DFT results

PtIn3 [Immm], (101) surface / r2SCAN / surface energy: 0.8 J/m²
FeMgCuO3 [P21/c] / r²SCAN+U / calculated least direct gap: 1.17 eV
Fe2FrCl7 [P21/m] / r²SCAN+U / calculated least direct gap: 2.08 eV
ZnCu3Te4 [P3m1] / r²SCAN+rVV10 / density: 6.28 g/cm³ / energy above competing phases: 35 meV/atom / cohesive energy: 3.16 eV/atom / states at Fermi level: 0.23 per eV per atom
Nb3Hf5 [R-3m] / r2SCAN / density: 11.77 g/cm³ / energy above competing phases: 58 meV/atom / cohesive energy: 6.33 eV/atom / states at Fermi level: 0.99 per eV per atom
Ti2SeS2 [C2/m] / r²SCAN+rVV10 / volume: 18 Å³ per atom
Na2KSb(111) surface [Pmmn] / r2SCAN (remark: perhaps lowered by a distortion) / surface energy: 0.3 J/m²
SnCdSr [P63mc] / r²SCAN+rVV10 / bulk modulus: 44 GPa